Calculated properties

When tetragonal Ca4Cd4Ge3Si (I4mm, #107) is calculated with SevenNet-0 (machine-learned potential) (remark: without LO-TO splitting), the highest zone-center phonon frequency is 210 cm⁻¹. When trigonal Ga2N6ScY3 (P3m1, #156) is calculated with PBEsol (remark: without LO-TO splitting), the highest zone-center phonon frequency is 665 cm⁻¹.